Simulation summary

Q: What does HISS give for interstitial H near the interface of amorphous HfO2 on monolayer WS2 (0.4 Å into the monolayer WS2 from interface 1, bonded to 1 O at charge +1, bonded to 1 Hf at charge -1) (remark: one site in one model; one charge is only metastable; the same calculation in HSE06 missed its lab check)?
A: The transition level above valence band of monolayer WS2 (+1/0) is 4.19 eV.